According to DFT (PBEsol), tetragonal AgYHfMg (space group P4mm, no. 99) (on the lattice of MgHfZrAg) has a computed band gap Eg of 0.00 eV. At the SevenNet-l3i5 (machine-learned potential) level, orthorhombic PdSiTe (space group Pca21, no. 29) (+3% biaxial strain in the (100) plane) shows an E_strain of 8.109 meV/atom and an average in-plane normal stress (+ tensile, − compressive) of 1.962 GPa. At the rev-vdW-DF2 level, RhSeSO8 (space group Cm) (at 8 GPa) shows a lattice parameter along the a axis of 9.161 Å, a b of 5.853 Å, a lattice parameter c of 4.673 Å, a ρ of 4.635 g/cm3, an average nearest-neighbor distance ⟨dNN⟩ of 1.615 Å and a shortest O–X distance (X in the first shell) of 1.422 Å. According to r2SCAN meta-GGA, Ga4Al3N7 (space group R3m) has a formation enthalpy of -0.71 eV/atom. At the HSE06 hybrid DFT level, monoclinic Ca2Sr2Si3GeN4 (space group Pm, no. 6) shows an electronic density of states near the Fermi level (within about 0.4 eV) of 0.162 states/eV per atom. According to HSE06 hybrid DFT, tetragonal GaCoMg (space group P4/nmm, no. 129) has a bulk elastic modulus of 77 GPa. At the HSE06 hybrid DFT level, thortveitite-type Sc2Ge2O7 (space group C2/m) (at 6 GPa) shows a longest Sc bond length in the first coordination shell of 2.155 Å and a relative volume change of -3.634 %. According to PET-OMat-S (machine-learned potential), LaYCu2Ni2 (space group P-3m1) has a formation enthalpy of -0.30 eV/atom. At the DFT (PBEsol) level, rhombohedral Ga4CdP4Se (space group R3m, no. 160) shows a computed lowest direct bandgap of 1.193 eV. According to rMS-RPBEl, trigonal Rh2HfP2 (space group P-3m1, no. 164) has a computed band gap Eg of 0.00 eV. At the PET-OMat-S (machine-learned potential) level, rhombohedral VMn3Ag3Te8 (space group R-3m, no. 166) shows a cell volume per atom of 25.6 Å³/atom. At the DFT (PBEsol) level, Sn3GeSi8 (space group Cm) (-1.5% uniaxial strain along [001]) shows a cell volume per atom of 24.9 Å³/atom.